Crystal  Space group  Case  Theory  Remark  Surface energy [J/m2]
SrScAs  I4/mmm  (100) surface, 8.7 Å film  r²SCAN  -  0.84
(110)-oriented Cu7Ag3 surface  P4/mmm, tetragonal  6.0 Å thick film  r2SCAN+rVV10  -  1.67
(110)-oriented CrTa8 surface  I4/mmm, tetragonal  13.8 Å thick film  r²SCAN  -  2.54
(110)-oriented Heusler SnPd2Sc surface  Fm-3m, cubic  6.9 Å thick film  PET-OMat-S (machine-learned potential)  -  1.06
(100)-oriented orthorhombic chromium monoboride surface  -  7.2 Å thick film  r2SCAN+SOC  doubtful: it includes the strain energy of another functional's geometry  3.97
(101)-oriented Co2PdGe2 surface  P4/mbm, tetragonal  8.8 Å thick film  GGA-PBEsol  -  1.82
paramontroseite VO2  Pnma  (100) surface, 13.9 Å film  r²SCAN  -  0.50
(11-20)-oriented Al4CuNi2 surface  R3m, rhombohedral  5.5 Å thick film  r2SCAN+rVV10  -  1.68
Ag5Cu  Amm2  (010) surface, 5.6 Å film  GGA-PBEsol  -  1.21
(100)-oriented NiCuLaGe2 surface  P4/nmm, tetragonal  8.4 Å thick film  vdW-DF2  doubtful: it includes the strain energy of another functional's geometry  0.86
Na2MgSnSe4  I-4  (100) surface, 10.3 Å film  LDA  doubtful: it includes the strain energy of another functional's geometry  0.44
(101)-oriented PdMg2 surface  I4/mcm, tetragonal  6.3 Å thick film  PET-OMAD-S (machine-learned potential)  -  1.04